Computed values

LiVPtZn (F-43m, #216) was studied in optB88-vdW, where its ΔH<sub>f</sub> equals -0.4 eV atom⁻¹.
Within r²SCAN+rVV10, InGaS<sub>3</sub> (Cmc2<sub>1</sub>, #36) is found to have an electron effective mass of 0.24 m_e.
Within PBEsol, RuIrNi3Al5 (P4mm) (+1% biaxial strain in the (001) plane) (remark: doubtful) is found to have an E(ε) − E(0) of 2.018 meV per atom.
Within r2SCAN, Lu<sub>2</sub>Rh<sub>5</sub>B<sub>4</sub> (Fmmm, #69) is found to have an a-axis lattice constant of 5.389 Å, a unit-cell edge length b of 9.548 Å, a lattice parameter c of 11.27 Å, a ρ<sub>calc</sub> of 10.40 g/cm3 and an avg. NN distance r<sub>NN</sub> of 2.268 Å.
TiTaFeIr (F-43m, #216) was studied in LDA, where its atomic volume equals 14 Å^3/atom.
Within PBEsol, stannite Cu<sub>2</sub>CdSiTe<sub>4</sub> is found to have an atomic volume of 27 Å^3/atom.
Within rev-vdW-DF2, Mo3S4Se2 (Cm) (remark: doubtful) is found to have an electron effective mass of 0.63 m_e.
Zn<sub>3</sub>PbTe<sub>4</sub> (Pm-3m, #221) was studied in r2SCAN, where its density of electronic states g(E) within roughly 0.2 eV on either side of the Fermi level equals 0.231 states/eV per atom.
Ti<sub>10</sub>Zn<sub>8</sub>InGa (I4/mmm, #139) was studied in HSE06, where its density of electronic states g(E) within roughly 0.4 eV on either side of the Fermi level equals 0.713 states/eV per atom.
Within TASK, LaTaO<sub>4</sub> (lanthanum tantalate) (I4<sub>1</sub>/a, #88) (under 20 GPa) is found to have an electron effective mass of 1.88 m_e.
Ba<sub>3</sub>Sc<sub>4</sub>O<sub>9</sub> (R3, #146) (constrained to the Sr<sub>3</sub>Sc<sub>4</sub>O<sub>9</sub> lattice) was studied in HSE06, where its calculated band gap equals 5.1 eV.
Within AM05, Ba<sub>2</sub>Ag<sub>4</sub>InSi<sub>3</sub> (P-4m2, #115) is found to have a ΔH<sub>f</sub> of -0.3 eV atom⁻¹.
Within HSE06+D3(BJ), HfZrVS<sub>6</sub> (R3, #146) (constrained to the HfZrVSe<sub>6</sub> lattice) is found to have a magnetization M of 0.1 μ_B/atom.
Within r2SCAN, ZnSe (zinc(II) selenide) (I-43m, #217) is found to have a ρ<sub>calc</sub> of 4.141 g/cm3, an avg. NN distance r<sub>NN</sub> of 2.374 Å, an a-axis lattice constant of 7.737 Å and a mean bond length between the Zn site and its 4 nearest neighbours of 2.470 Å. As measured, ZnSe (F-43m) has a density of 5.27 g/cm³ (300 K).
Within TASK, PbCdSTe (R3m, #160) (under 1.5 GPa) is found to have a calculated band gap of 0.8 eV.
Within vdW-DF3-opt1, NiCo<sub>2</sub>Ge<sub>2</sub> (Pmma, #51) is found to have an atomic volume of 12 Å^3/atom.
ZrSc2Ti3Sn3 (Amm2) was studied in HISS (remark: doubtful: it relaxed to a cell whose proportions differ from the given one's by over 8%), where its density of electronic states g(E) within roughly 0.2 eV on either side of the Fermi level equals 0.654 states/eV per atom.
Within r²SCAN+D3(BJ), SnPt<sub>2</sub>Se<sub>6</sub> (C2/m, #12) (under uniaxial strain of -0.5% in the [010] direction) is found to have an atomic volume of 23 Å^3/atom.
C<sub>24</sub>H<sub>18</sub>NPS (P-1, #2) was studied in LDA, where its reciprocal of the direction-averaged inverse hole effective mass equals 4.029 m_e.
Within HSEsol+SOC, Ca<sub>3</sub>MgO (Pm-3m, #221) is found to have a density of electronic states g(E) within roughly 0.2 eV on either side of the Fermi level of 0.398 states/eV per atom.
Within r2SCAN, Nb<sub>3</sub>Ga<sub>4</sub> (Immm, #71) is found to have a density of electronic states g(E) within roughly 0.2 eV on either side of the Fermi level of 0.420 states/eV per atom.
Cu3NbS3Se (R3m) was studied in PBEsol+DMFT, where its largest persistent d-electron local moment in the paramagnet equals 0.000 μB and its max. instantaneous d moment equals 1.674 μB.
SrTl<sub>2</sub>As<sub>2</sub> (R-3m, #166) was studied in SevenNet-l3i5 (machine-learned potential), where its minimum optical phonon frequency ω<sub>min</sub> at the Γ point (imaginary modes negative) equals 33.27 1/cm.
Co<sub>2</sub>Rh<sub>3</sub>Pt<sub>2</sub> (C2/m, #12) was studied in AM05, where its magnetization M equals 0.7 μ_B/atom.